| Compound | Space group | System | Functional | Result |
|---|---|---|---|---|
| α-ZrNCl | Pmmn | - | PET-OMAD-S+D3(BJ) (machine-learned potential) | mean lattice thermal conductivity at 300 K 10.65 W/(m K); mean lattice thermal conductivity at 300 K with a single isotope of each element 10.93 W/(m K) |
| MoCu | Pmma | on the lattice of MoPt | HSE12s | calculated band gap 0.00 eV |
| LiVPtZn | F-43m | - | DFT-r2SCAN | energy of formation -0.44 eV per atom |
| HfTiAg | P4/nmm | - | PET-OMAD-S (machine-learned potential) | energy of formation -0.08 eV per atom |
| PdMnO2 | R-3m | - | DFT-PBEsol | net moment 0.53 μB per atom |
| TiMoGeSi3 | C2 | - | DFT-PBEsol | bulk modulus 173 GPa |
| AlSnO3 | P-31m | fixed AlGeO3 cell | DFT-HSE06 | calculated band gap 4.24 eV |
| TaInS2 | P-6m2 | - | TPSS | volume 21.0 Å³ per atom |